DFT results

HSE06 predicts that Cd2ZnO3 (Cc, monoclinic) (at 10 GPa) has a calculated bandgap of 1.26 eV.
HSE12 gives MnP-type NiSi (Pnma, orthorhombic) (+2% [100] uniaxial strain) a DOS within ~0.2 eV of EF of 0.221 states/eV per atom, a strain energy per atom of 1.355 meV/atom and a uniaxial stress (+ tensile, − compressive) of 1.517 GPa.
GGA-PBEsol predicts that AcRhH6 (R-3m, rhombohedral) (-2% equibiaxial strain in (0001)) (remark: without LO-TO splitting) has an ω_max(Γ) of 1956 cm^-1.
GGA-PBEsol predicts that Pt3Al (P-6m2, hexagonal) (constrained to the Au3Al lattice) has a DOS within ~0.2 eV of EF of 0.587 states/eV per atom, a Drude ħω_p (rms average over x, y and z) of 5.629 eV, an ab-plane unscreened plasma frequency of 5.995 eV, a bare c-axis plasma frequency ωp,c of 4.815 eV, a direction-averaged ρλ of 9.467 10⁻¹⁶ Ω m² and a ρ0λ within the basal plane of 7.816 10⁻¹⁶ Ω m².
GGA-PBEsol gives W3NbC2Si2 (P3m1, trigonal) an E_form of -0.17 eV atom⁻¹.
GGA-PBEsol predicts that Sc2AlN3 (Cmcm, orthorhombic) has a bulk modulus K of 220 GPa.
MACE-MPA-0 (machine-learned potential) predicts that Y3LuB4 (Cm, monoclinic) has a lowest zone-centre optic mode frequency (negative when imaginary) of 80.37 cm^-1.
GGA-PBEsol gives rock-salt HfN (remark: without LO-TO splitting) an ω_max(Γ) of 503 cm^-1.